Calculated properties

- BiMgBaSb (I4/mmm): r2SCAN+rVV10 spectral reflectance R(λ) at 450 nm 33 %, spectral reflectance R(λ) at 550 nm 26 %, spectral reflectance R(λ) at 633 nm 19 %, spectral reflectance R(λ) at 650 nm 18 %
- Rh₂FeW (I4/mmm): r²SCAN spectral reflectance R(λ) at 450 nm 60 %, spectral reflectance R(λ) at 550 nm 62 %, spectral reflectance R(λ) at 633 nm 61 %, spectral reflectance R(λ) at 650 nm 61 %
- YLaS₂ (R3m): r²SCAN spectral reflectance R(λ) at 450 nm 23 %, spectral reflectance R(λ) at 550 nm 34 %, spectral reflectance R(λ) at 633 nm 58 %, spectral reflectance R(λ) at 650 nm 62 %
- Y2MnRu3 (R-3m): r²SCAN spectral reflectance R(λ) at 450 nm 58 %, spectral reflectance R(λ) at 550 nm 64 %, spectral reflectance R(λ) at 633 nm 64 %, spectral reflectance R(λ) at 650 nm 65 %
- PtV₂Nb (P4₂/mmc): r²SCAN spectral reflectance R(λ) at 450 nm 62 %, spectral reflectance R(λ) at 550 nm 64 %, spectral reflectance R(λ) at 633 nm 64 %, spectral reflectance R(λ) at 650 nm 65 %
- MgCa₅ (Cmmm): r²SCAN spectral reflectance R(λ) at 450 nm 67 %, spectral reflectance R(λ) at 550 nm 76 %, spectral reflectance R(λ) at 633 nm 78 %, spectral reflectance R(λ) at 650 nm 78 %
- Rh₄NiCa₂B₄ (Fmmm): r²SCAN spectral reflectance R(λ) at 450 nm 44 %, spectral reflectance R(λ) at 550 nm 52 %, spectral reflectance R(λ) at 633 nm 58 %, spectral reflectance R(λ) at 650 nm 59 %
- Zn₂MgSb₂ (P-3m1): r²SCAN spectral reflectance R(λ) at 450 nm 56 %, spectral reflectance R(λ) at 550 nm 49 %, spectral reflectance R(λ) at 633 nm 47 %, spectral reflectance R(λ) at 650 nm 47 %
- In₇MgSr₂ (P-4m2): r²SCAN spectral reflectance R(λ) at 450 nm 64 %, spectral reflectance R(λ) at 550 nm 59 %, spectral reflectance R(λ) at 633 nm 62 %, spectral reflectance R(λ) at 650 nm 62 %
- AlFeMoLi (F-43m): r²SCAN spectral reflectance R(λ) at 450 nm 59 %, spectral reflectance R(λ) at 550 nm 63 %, spectral reflectance R(λ) at 633 nm 66 %, spectral reflectance R(λ) at 650 nm 66 %
- AlAu₂Mg₃Y₃ (P-62m): r²SCAN spectral reflectance R(λ) at 450 nm 62 %, spectral reflectance R(λ) at 550 nm 63 %, spectral reflectance R(λ) at 633 nm 64 %, spectral reflectance R(λ) at 650 nm 63 %
- CdHg₂Th (Fm-3m): r²SCAN spectral reflectance R(λ) at 450 nm 51 %, spectral reflectance R(λ) at 550 nm 56 %, spectral reflectance R(λ) at 633 nm 58 %, spectral reflectance R(λ) at 650 nm 58 %
- Pt₃Hf₂Sc (Pmmn): r²SCAN spectral reflectance R(λ) at 450 nm 30 %, spectral reflectance R(λ) at 550 nm 45 %, spectral reflectance R(λ) at 633 nm 51 %, spectral reflectance R(λ) at 650 nm 51 %
- Ga₂CoV (P4/mmm): r²SCAN spectral reflectance R(λ) at 450 nm 42 %, spectral reflectance R(λ) at 550 nm 48 %, spectral reflectance R(λ) at 633 nm 53 %, spectral reflectance R(λ) at 650 nm 53 %
- ordered In₀.₅Al₀.₅O (R-3m): r²SCAN spectral reflectance R(λ) at 450 nm 39 %, spectral reflectance R(λ) at 550 nm 32 %, spectral reflectance R(λ) at 633 nm 30 %, spectral reflectance R(λ) at 650 nm 30 %
- ordered W₀.₅Mo₀.₅Rh (Pmm2): r²SCAN spectral reflectance R(λ) at 450 nm 62 %, spectral reflectance R(λ) at 550 nm 59 %, spectral reflectance R(λ) at 633 nm 56 %, spectral reflectance R(λ) at 650 nm 56 %
- IrWP (Pnma): r²SCAN spectral reflectance R(λ) at 450 nm 54 %, spectral reflectance R(λ) at 550 nm 54 %, spectral reflectance R(λ) at 633 nm 55 %, spectral reflectance R(λ) at 650 nm 55 %
- Ru₃MnV₄ (P4/mmm): r²SCAN spectral reflectance R(λ) at 450 nm 58 %, spectral reflectance R(λ) at 550 nm 57 %, spectral reflectance R(λ) at 633 nm 58 %, spectral reflectance R(λ) at 650 nm 58 %
- Pt₂HfCa (P4/mmm): r²SCAN spectral reflectance R(λ) at 450 nm 38 %, spectral reflectance R(λ) at 550 nm 51 %, spectral reflectance R(λ) at 633 nm 61 %, spectral reflectance R(λ) at 650 nm 62 %
- PbAu₂Rb₂ (C2/c): r²SCAN spectral reflectance R(λ) at 450 nm 45 %, spectral reflectance R(λ) at 550 nm 45 %, spectral reflectance R(λ) at 633 nm 45 %, spectral reflectance R(λ) at 650 nm 45 %
- ZrCaSe₃ (P6₃/mmc): r2SCAN+rVV10 spectral reflectance R(λ) at 450 nm 30 %, spectral reflectance R(λ) at 550 nm 36 %, spectral reflectance R(λ) at 633 nm 33 %, spectral reflectance R(λ) at 650 nm 33 %
- PdMgCa₂Ba (P4/mmm): r²SCAN spectral reflectance R(λ) at 450 nm 43 %, spectral reflectance R(λ) at 550 nm 52 %, spectral reflectance R(λ) at 633 nm 57 %, spectral reflectance R(λ) at 650 nm 58 %
- Rh₄MgSc₅ (P4/mmm): r²SCAN spectral reflectance R(λ) at 450 nm 33 %, spectral reflectance R(λ) at 550 nm 44 %, spectral reflectance R(λ) at 633 nm 54 %, spectral reflectance R(λ) at 650 nm 55 %
- RuRh2Ga3 (P-3m1): r²SCAN spectral reflectance R(λ) at 450 nm 47 %, spectral reflectance R(λ) at 550 nm 47 %, spectral reflectance R(λ) at 633 nm 46 %, spectral reflectance R(λ) at 650 nm 45 %
- β-IrTi (Pm-3m): r²SCAN spectral reflectance R(λ) at 450 nm 48 %, spectral reflectance R(λ) at 550 nm 49 %, spectral reflectance R(λ) at 633 nm 45 %, spectral reflectance R(λ) at 650 nm 44 %
- Zn₂Au₂MgSr (P-3m1): r²SCAN spectral reflectance R(λ) at 450 nm 42 %, spectral reflectance R(λ) at 550 nm 67 %, spectral reflectance R(λ) at 633 nm 65 %, spectral reflectance R(λ) at 650 nm 68 %
- Ga₁₂AgY₄ (Im-3m): r²SCAN spectral reflectance R(λ) at 450 nm 67 %, spectral reflectance R(λ) at 550 nm 66 %, spectral reflectance R(λ) at 633 nm 68 %, spectral reflectance R(λ) at 650 nm 68 %
- Ga₅Y₃ (Cmcm): r²SCAN spectral reflectance R(λ) at 450 nm 49 %, spectral reflectance R(λ) at 550 nm 50 %, spectral reflectance R(λ) at 633 nm 52 %, spectral reflectance R(λ) at 650 nm 53 %
- Sn₂InCa₃ (P4/mmm): r²SCAN spectral reflectance R(λ) at 450 nm 41 %, spectral reflectance R(λ) at 550 nm 63 %, spectral reflectance R(λ) at 633 nm 73 %, spectral reflectance R(λ) at 650 nm 73 %
- Ti10Si3Sb3 (P-62m): r²SCAN spectral reflectance R(λ) at 450 nm 45 %, spectral reflectance R(λ) at 550 nm 53 %, spectral reflectance R(λ) at 633 nm 54 %, spectral reflectance R(λ) at 650 nm 54 %
- GaInRh (P-62m): r²SCAN spectral reflectance R(λ) at 450 nm 44 %, spectral reflectance R(λ) at 550 nm 55 %, spectral reflectance R(λ) at 633 nm 64 %, spectral reflectance R(λ) at 650 nm 65 %
- Al₂PdRh (P4/mmm): r²SCAN spectral reflectance R(λ) at 450 nm 30 %, spectral reflectance R(λ) at 550 nm 46 %, spectral reflectance R(λ) at 633 nm 54 %, spectral reflectance R(λ) at 650 nm 56 %